{"compound": "zinc blende AlN with B on 25% of the cation sites", "system": "stress-free, one quasi-random Al36B12N48 cell", "method": "r²SCAN+rVV10", "remark": "not checked against measurements", "energy relative to the wurtzite phase [meV per formula unit]": 17.9}
{"compound": "B1-phase Al0.67Sc0.33N with Lu occupying 12.5% of cation sites", "system": "zero external stress, random alloy modelled by one Al26Sc16Lu6N48 SQS", "method": "GGA-PBEsol", "remark": "the same calculation in r2SCAN+rVV10 missed its lab check", "energy relative to the wurtzite phase [meV per formula unit]": 29.3}
{"compound": "B1-phase Al0.75Sc0.25N with Y occupying 12.5% of cation sites", "system": "zero external stress, random alloy modelled by one Al30Sc12Y6N48 SQS", "method": "r²SCAN", "remark": "the same calculation in r2SCAN+rVV10 missed its lab check", "energy relative to the wurtzite phase [meV per formula unit]": 221.3}
{"compound": "zinc-blende-type GaN alloyed with Ca and Si at cation fractions of 4.17% and 4.17%, respectively", "system": "zero external stress, random alloy modelled by one Ga44Ca2Si2N48 SQS", "method": "LDA", "remark": "not checked against measurements", "energy relative to the wurtzite phase [meV per formula unit]": 24.8}